Simulation summary

r2SCAN meta-GGA predicts that BaNiAuSn2 (P4/nmm) has a Re ε_r at 633 nm wavelength of -6.6 and a dielectric loss factor ε″ at 633 nm wavelength of 13. HSE06 hybrid DFT gives rhombohedral Cs₄MnSb₂Br₁₂ (R3̄m) a calculated band gap of 2.7 eV. r2SCAN meta-GGA predicts that CoPt6Cu (Fm-3m) has a NN Co–Pt separation of 2.73 angstrom and a NN Pt–Cu separation of 2.73 angstrom. r²SCAN+U+rVV10 shifted to the HSE06 gap gives monoclinic C₄H₆Mn₂O₆ (P2₁/c) a refractive index n for 589 nm light polarised almost normal to the a–b plane of 1.61, a principal refractive index at 589 nm (8° from a) of 1.70 and a refractive index n_b at 589 nm of 1.75. r²SCAN+U+rVV10 shifted to the HSE06 gap predicts that cubic Fr₂KCrCl₆ (Fm3̄m) has an E_onset (direct absorption, α = 10/μm) of 4.74 eV, a direct-transition absorption coefficient α(589 nm) of 0.00 per μm and a maximum theoretical PV efficiency for a 0.5-micrometer-thick absorber (direct absorption only) of 0.0 %. r2SCAN meta-GGA gives Chevrel-phase Mo₃S₄ an average QTAIM charge of Mo of 1.08 e and an average QTAIM charge of S of -0.81 e. r2SCAN meta-GGA gives monoclinic Ag₃Mg₂USe₆ (C2/m) a net magnetization of 0.0 μ_B/atom. r2SCAN meta-GGA gives monoclinic tin sesquioxide (C2/m) a band gap E_g neglecting spin-orbit coupling (r2SCAN) of 1.55 eV. r²SCAN+rVV10 predicts that monoclinic Cs₃Rb₂InBr₆ (C2/m) has a V_zz(Rb) of 1.28 ×10²¹ V/m², a η_Q(Rb) of 0.20, a Rb quadrupolar coupling constant C_Q (absolute value) of 4.14 MHz, a position of the highest-frequency peak in the rubidium NQR spectrum of 2.08 MHz, a V_zz(In) of 0.77 ×10²¹ V/m² and a η_Q(In) of 0.32. r²SCAN+rVV10 predicts that Ca3AtCl5 (Cmmm) has a NN Ca–Cl separation of 2.69 angstrom and a NN Ca–At separation of 3.08 angstrom. r2SCAN meta-GGA gives Ca2LaNbO6 (R3) an E above hull of 60 meV atom⁻¹, an E_coh per atom of 6.46 eV atom⁻¹ and a D_calc of 4.71 g/cm³. r²SCAN + spin-orbit coupling gives monoclinic BaAg₂SiTe₂S₂ (C2) an energy separation of the spin-split valence bands of 4 meV, a valence-band spin-splitting constant of 0.16 eV Å, a SOC-induced conduction-band spin splitting of 2 meV and a CB spin-splitting coefficient α of 0.11 eV Å. r2SCAN meta-GGA gives hexagonal YInAl (P6̄m2) a N_4d(E_F) of Y in states/(eV·Y atom) of 0.65, a N_5s(E_F) of In in states/(eV·In atom) of 0.021, a N_5p(E_F) of In in states/(eV·In atom) of 0.18 and a N_3p(E_F) of Al in states/(eV·Al atom) of 0.20. r²SCAN+U gives triclinic MnMoO₃(SeO₃)·H₂O (P1̄) an E_f of -1.5 eV atom⁻¹. r2SCAN meta-GGA predicts that orthorhombic La₃Rh₂Cu₂Ge₂Si₂ (Immm) has a C_abs/V of a small sphere in water (400–700 nm) of 17 μm²/μm³ and a C_abs/V of a small sphere in water (700–1350 nm) of 6.3 μm²/μm³. r2SCAN meta-GGA predicts that MnTi3Se6 (R-3) has a V/N of 21 Å³/atom. r2SCAN meta-GGA predicts that monoclinic Y₆CO₃N₂ (C2/m) has an E_f of -2.4 eV atom⁻¹. r2SCAN meta-GGA gives PtV3O9 (C2/c) a log-log slope of magnetic moment versus volume of 0.09 and a hydrostatic bulk modulus of 40.7 GPa. r2SCAN meta-GGA gives orthorhombic NaCuHfSeS₂ (Cmcm) a mean atoms-in-molecules (AIM) basin volume for Na of 9.9 Å^3, a mean atoms-in-molecules (AIM) basin volume for Cu of 12.8 Å^3, a mean atoms-in-molecules (AIM) basin volume for Hf of 12.6 Å^3, a mean atoms-in-molecules (AIM) basin volume for Se of 29.4 Å^3 and a mean atoms-in-molecules (AIM) basin volume for S of 28.9 Å^3. r²SCAN+rVV10 predicts that monoclinic Sr₃B₂Se₆ (C2/c) has a NN B–Se separation of 1.95 angstrom and a NN Sr–Se separation of 3.12 angstrom. HSE06 hybrid DFT gives triclinic LuMoO₄Br (P1̄) a calculated smallest direct gap of 3.29 eV and a calculated band gap including spin-orbit coupling of 2.99 eV. r²SCAN+rVV10 predicts that orthorhombic Cs₂LiScBi₂ (Ibam) has an electron effective mass m_e* along the c direction of 1.4 m_e, a m_e*[100] of 2.2 m_e and an electron effective mass along [010] of 15 m_e. r²SCAN+rVV10 gives monoclinic C₇H₁₂CuN₅S₃ (P2₁/m) an average QTAIM charge of Cu of 0.57 e, an average QTAIM charge of C of 0.53 e, an average QTAIM charge of N of -1.32 e, an average QTAIM charge of H of 0.20 e and an average QTAIM charge of S of -0.01 e. r²SCAN+rVV10 predicts that monoclinic Rb₂CePmS₄ (P2/m) has a NN Pm–S separation of 2.84 angstrom, a NN Ce–S separation of 2.87 angstrom and a NN Rb–S separation of 3.32 angstrom.